formula & symmetry & functional & remark & result \\
\hline
half-Heusler MgNiSb & F-43m & r2SCAN+rVV10 & - & elongation of the equilibrium crystal shape 1; Wulff shape flatness 1; largest {hkl} Wulff area fraction 44 %; weighted surface energy γ̄ (Wulff shape) 1.306 J m-2; nanoparticle formation energy (size 5 nm) -0.249 eV/atom; equilibrium morphology sphericity 0.96 \\
InTi$_{3}$C$_{2}$ MAX phase & - & DFT (r2SCAN) & - & elongation of the equilibrium crystal shape 1; Wulff shape flatness 1.03; largest {hkl} Wulff area fraction 38 %; weighted surface energy γ̄ (Wulff shape) 2.02 J m-2; nanoparticle formation energy (size 5 nm) -0.661 eV/atom; equilibrium morphology sphericity 0.90 \\
Zr$_{5}$ScN$_{6}$ & C2/m & DFT (r2SCAN) & - & elongation of the equilibrium crystal shape 1; Wulff shape flatness 1.001; weighted surface energy γ̄ (Wulff shape) 1.58 J m-2; nanoparticle formation energy (size 5 nm) -1.826 eV/atom; equilibrium morphology sphericity 0.81 \\
TaZrC & Pnma & DFT (r2SCAN) & - & elongation of the equilibrium crystal shape 1.04; Wulff shape flatness 1.083; largest {hkl} Wulff area fraction 32 %; weighted surface energy γ̄ (Wulff shape) 2.48 J m-2; nanoparticle formation energy (size 5 nm) -0.351 eV/atom; equilibrium morphology sphericity 0.95 \\
KPO$_{2}$NH & R-3 & DFT (r2SCAN) & - & elongation of the equilibrium crystal shape 1; Wulff shape flatness 1.17; largest {hkl} Wulff area fraction 42 %; weighted surface energy γ̄ (Wulff shape) 0.37 J m-2; nanoparticle formation energy (size 5 nm) -1.649 eV/atom; equilibrium morphology sphericity 0.926 \\
In$_{3}$La$_{9}$O$_{2}$ & P-3m1 & DFT (r2SCAN) & - & elongation of the equilibrium crystal shape 1; Wulff shape flatness 1.01; largest {hkl} Wulff area fraction 39 %; weighted surface energy γ̄ (Wulff shape) 0.806 J m-2; nanoparticle formation energy (size 5 nm) -1.008 eV/atom; equilibrium morphology sphericity 0.94 \\
PaCa$_{2}$P$_{3}$ & C2/m & DFT (r2SCAN) & - & elongation of the equilibrium crystal shape 1; Wulff shape flatness 1.01; largest {hkl} Wulff area fraction 67 %; weighted surface energy γ̄ (Wulff shape) 0.72 J m-2; nanoparticle formation energy (size 5 nm) -1.322 eV/atom; equilibrium morphology sphericity 0.81 \\
Ru$_{2}$Mg$_{3}$La$_{3}$ & C2/m & r2SCAN+rVV10 & - & elongation of the equilibrium crystal shape 1.03; Wulff shape flatness 1.07; largest {hkl} Wulff area fraction 17 %; weighted surface energy γ̄ (Wulff shape) 0.919 J m-2; nanoparticle formation energy (size 5 nm) 0.017 eV/atom; equilibrium morphology sphericity 0.95 \\
BeHfSi & P6$_{3}$/mmc & DFT (r2SCAN) & - & elongation of the equilibrium crystal shape 1; Wulff shape flatness 1.05; weighted surface energy γ̄ (Wulff shape) 2.153 J m-2; nanoparticle formation energy (size 5 nm) -0.442 eV/atom; equilibrium morphology sphericity 0.93 \\
cubic dititanium carbide & - & DFT (r2SCAN) & - & elongation of the equilibrium crystal shape 1; Wulff shape flatness 1; largest {hkl} Wulff area fraction 69 %; weighted surface energy γ̄ (Wulff shape) 2.185 J m-2; nanoparticle formation energy (size 5 nm) -0.504 eV/atom; equilibrium morphology sphericity 0.90 \\
ZnPbAg$_{2}$Te$_{3}$S & Cm & r2SCAN+rVV10 & with most of the surface rearranged & elongation of the equilibrium crystal shape 1.07; Wulff shape flatness 1.043; largest {hkl} Wulff area fraction 15 %; weighted surface energy γ̄ (Wulff shape) 0.36 J m-2; nanoparticle formation energy (size 5 nm) -0.117 eV/atom; equilibrium morphology sphericity 0.97 \\
Nb6PtAu & Pm-3 & DFT (r2SCAN) & - & elongation of the equilibrium crystal shape 1; Wulff shape flatness 1; largest {hkl} Wulff area fraction 45.4 %; weighted surface energy γ̄ (Wulff shape) 2.45 J m-2; nanoparticle formation energy (size 5 nm) 0.031 eV/atom; equilibrium morphology sphericity 0.98 \\
Sc5Te2 & Cmcm & r2SCAN+rVV10 & - & elongation of the equilibrium crystal shape 1.1; Wulff shape flatness 1.05; largest {hkl} Wulff area fraction 36 %; weighted surface energy γ̄ (Wulff shape) 1.104 J m-2; nanoparticle formation energy (size 5 nm) -0.575 eV/atom; equilibrium morphology sphericity 0.95 \\
Hg$_{2}$WO$_{4}$ (mercurous tungstate) & C2/c & r2SCAN+rVV10 & - & elongation of the equilibrium crystal shape 1.37; Wulff shape flatness 1.244; largest {hkl} Wulff area fraction 27 %; weighted surface energy γ̄ (Wulff shape) 0.51 J m-2; nanoparticle formation energy (size 5 nm) -1.448 eV/atom; equilibrium morphology sphericity 0.91 \\
scheelite-type lutetium orthovanadate & - & DFT (r2SCAN) & - & elongation of the equilibrium crystal shape 1; Wulff shape flatness 1.2; largest {hkl} Wulff area fraction 23 %; weighted surface energy γ̄ (Wulff shape) 1.03 J m-2; nanoparticle formation energy (size 5 nm) -3.135 eV/atom; equilibrium morphology sphericity 0.95 \\
CsLuHgTe3 & Cmcm & r2SCAN+rVV10 & - & elongation of the equilibrium crystal shape 1.1; Wulff shape flatness 1.32; largest {hkl} Wulff area fraction 29 %; weighted surface energy γ̄ (Wulff shape) 0.38 J m-2; nanoparticle formation energy (size 5 nm) -1.015 eV/atom; equilibrium morphology sphericity 0.919 \\
NaLiZnP2O7 & P21/c & DFT (r2SCAN) & - & elongation of the equilibrium crystal shape 1.57; Wulff shape flatness 1.11; largest {hkl} Wulff area fraction 42 %; weighted surface energy γ̄ (Wulff shape) 0.585 J m-2; nanoparticle formation energy (size 5 nm) -2.305 eV/atom; equilibrium morphology sphericity 0.86 \\
chalcopyrite silver gallium telluride & - & r2SCAN+rVV10 & - & elongation of the equilibrium crystal shape 1.13; Wulff shape flatness 1; largest {hkl} Wulff area fraction 46 %; weighted surface energy γ̄ (Wulff shape) 0.42 J m-2; nanoparticle formation energy (size 5 nm) -0.199 eV/atom; equilibrium morphology sphericity 0.93 \\
Zn$_{2}$La$_{2}$O$_{5}$ & Pnma & DFT (r2SCAN) & - & elongation of the equilibrium crystal shape 1.081; Wulff shape flatness 1.16; largest {hkl} Wulff area fraction 42 %; weighted surface energy γ̄ (Wulff shape) 1.00 J m-2; nanoparticle formation energy (size 5 nm) -2.607 eV/atom; equilibrium morphology sphericity 0.91 \\
Cr$_{4}$InCuS$_{8}$ & F-43m & DFT (r2SCAN) & with most of the surface rearranged & elongation of the equilibrium crystal shape 1; Wulff shape flatness 1; largest {hkl} Wulff area fraction 83 %; weighted surface energy γ̄ (Wulff shape) 0.623 J m-2; nanoparticle formation energy (size 5 nm) -0.877 eV/atom \\
Ca3InN3 & P63/m & DFT (r2SCAN) & - & elongation of the equilibrium crystal shape 1; Wulff shape flatness 1.45; largest {hkl} Wulff area fraction 41 %; weighted surface energy γ̄ (Wulff shape) 0.88 J m-2; nanoparticle formation energy (size 5 nm) -0.607 eV/atom; equilibrium morphology sphericity 0.88 \\
Bi$_{2}$AlGa & I-42d & r2SCAN+rVV10 & - & elongation of the equilibrium crystal shape 1.05; Wulff shape flatness 1; weighted surface energy γ̄ (Wulff shape) 0.57 J m-2; nanoparticle formation energy (size 5 nm) 0.162 eV/atom; equilibrium morphology sphericity 0.94 \\
Zr2TiC2 & C2/m & DFT (r2SCAN) & - & elongation of the equilibrium crystal shape 1.09; Wulff shape flatness 1.03; largest {hkl} Wulff area fraction 34 %; weighted surface energy γ̄ (Wulff shape) 1.89 J m-2; nanoparticle formation energy (size 5 nm) -0.583 eV/atom; equilibrium morphology sphericity 0.85 \\
Au$_{7}$Ag & Fm-3m & r2SCAN+rVV10 & - & elongation of the equilibrium crystal shape 1; Wulff shape flatness 1; largest {hkl} Wulff area fraction 46 %; weighted surface energy γ̄ (Wulff shape) 1.304 J m-2; nanoparticle formation energy (size 5 nm) 0.146 eV/atom; equilibrium morphology sphericity 0.96 \\